Q: What does MACE-MPA-0 (machine-learned potential) give for a (110) slab of NbCoCuIn in F4̄3m (10.8 Å film) (remark: doubtful: this method may have relaxed the cell to another structure than the given one)?
A: The surface energy is 1.36 J/m2.

Q: What does r2SCAN give for a film with its surfaces parallel to the (110) planes of Rh₅CoAl₄ (about 8 Å thick, with Ni for the outermost Al) (remark: doubtful)?
A: The work function is 4.89 eV.

Q: What does GAM give for HfPo in Fm-3m?
A: The density of states within about 0.2 eV of the Fermi level is 1.060 states/eV per atom and the mean Fermi velocity is 5.159 10⁵ m/s.

Q: What does HSEsol give for a (101̄0) slab of PdNi₂Au₃Sn₆ in P3̄m1 (10.7 Å film) (remark: doubtful: it includes the strain energy of another functional's geometry)?
A: The surface energy is 1.03 J/m2.

Task: estimate the r2SCAN result for Mg2CdHg4Te7 in R3m.
Answer: lattice constant a 4.634 Å and lattice constant c 78.99 Å

Task: estimate the AK13 result for a Ba substitutional on Y (Ba_Y) (site 1 of 2) in hexagonal YGaO₃ in P6₃cm (1 in 6).
Answer: net spin moment of the cell 1 μB and largest spin moment on one atom 0.265 μB

Task: estimate the r2SCAN+rVV10 result for a (010) slab of NiWO₄ (nickel(II) tungstate) in P2/c (16.9 Å film) (remark: not the ground state).
Answer: ionization potential 8.05 eV

Task: estimate the HSE06 result for Fe₄Co₃PtNi₂ in P4mm.
Answer: density of states within about 0.2 eV of the Fermi level 0.287 states/eV per atom, spin polarisation near the Fermi level -23.25 % and largest spin moment on one atom 3.341 μB

Q: What does PBEsol give for the (11-20) surface of UV2O6 in P-31m (4.9 Å film) (remark: doubtful)?
A: The calculated band gap is 0.00 eV.

Task: estimate the PET-OMat-S (machine-learned potential) result for an I substitutional on Se (I_Se) (site 2 of 2) in ZnIn₂S₂Se₂ in P1 (1 in 10).
Answer: substitution energy 0.40 eV

Task: estimate the r2SCAN-L result for a Pb substitutional on Ti (Pb_Ti) in Ti₂Te in I4/mmm (1 in 18).
Answer: substitution energy 2.13 eV

Task: estimate the PBEsol result for a neutral Cu vacancy defect (v_Cu) in Y₂NiCuC in P4/mmm (30-atom cell).
Answer: density of states within about 0.4 eV of the Fermi level 0.633 states/eV per atom

Q: What does r2SCAN give for a (110) slab of Cu₂HgSiS₂Se₂ in Fmm2 (8.3 Å film) (remark: doubtful: the gap is so narrow that the bands may be crossed or inverted)?
A: The calculated smallest direct gap is 0.187 eV.

Task: estimate the HSE06 result for a (010) slab of Hf₃WC₄ in C2/m (4.8 Å film) (remark: doubtful: it includes the strain energy of another functional's geometry).
Answer: surface energy 3.59 J/m2

Q: What does MS0 give for a neutral native P interstitial (Pᵢ) in PdMoP₂ in P6₃/mmc (32-atom cell, from the pure elements) (remark: doubtful: it includes the strain energy of another functional's geometry)?
A: The formation energy is 2.73 eV.

Q: What does HSE06 give for a (101̄0) slab of Pt₃Bi₄Te₂ in P31m (6.1 Å film)?
A: The work function is 4.56 eV.